{"formula": "SnGeSi₁₀", "sg": "P3m1, no. 156", "xc": "MS2", "theoretical band gap [eV]": 0.29}
{"formula": "Al₃NiRhPt", "sg": "P4mm, no. 99", "case": "-2.4% uniaxial deformation along [110]", "xc": "v2-sregTM", "electronic density of states near the Fermi level (within about 0.2 eV) [states/eV per atom]": 0.325}
{"formula": "NaAlSiS4", "sg": "I-4", "xc": "DFT (r2SCAN)", "atomic volume [Å³/atom]": 23.5}
{"formula": "TaMnGa", "sg": "I4mm", "xc": "hybrid DFT (HSE06)", "theoretical band gap [eV]": 0.00}
{"formula": "chromic iodide (CrI₃)", "sg": "Pm3̄m, no. 221", "xc": "DFT (PBEsol)", "electronic density of states near the Fermi level (within about 0.2 eV) [states/eV per atom]": 1.672, "Fermi velocity averaged over the Fermi surface [10⁵ m/s]": 2.392, "DOS spin polarization near EF [%]": 28.10}
{"formula": "γ-Nb₄N₃", "xc": "DFT (PBEsol)", "atomic volume [Å³/atom]": 11.6}
{"formula": "NiRh3Co4", "sg": "P4mm", "case": "-2.25% uniaxial strain along [110]", "xc": "MACE-MPA-0 (machine-learned potential)", "strain energy [meV/atom]": 3.869, "σ_uniaxial (tensile > 0) [GPa]": -4.474}
{"formula": "Ga7P6Sb", "sg": "Cm", "xc": "DFT (r2SCAN)", "remark": "doubtful", "hole conductivity effective mass (directional harmonic mean) [m0]": 0.306}
{"formula": "TiSnF₆", "sg": "Fm3̄m, no. 225", "xc": "HSE06+BSE", "exciton binding energy (lowest direct state) [eV]": 1.204}
{"formula": "Hg₂AuAg₃O₈", "sg": "P1̄, no. 2", "xc": "optB86b-vdW", "theoretical minimum direct energy gap [eV]": 0.859}
{"formula": "ordered Sn₀.₂Ge₀.₈Se", "sg": "C2/m, no. 12", "case": "-0.5% uniaxial deformation along [100]", "xc": "MACE-MPA-0 (machine-learned potential)", "atomic volume [Å³/atom]": 23.6}
{"formula": "calcium metatantalate (CaTa₂O₆)", "sg": "C2/m, no. 12", "xc": "DD-r2SCANH", "theoretical band gap [eV]": 6.94, "experiment": "CaTa2O6 (phase not stated): band gap 4.0 eV"}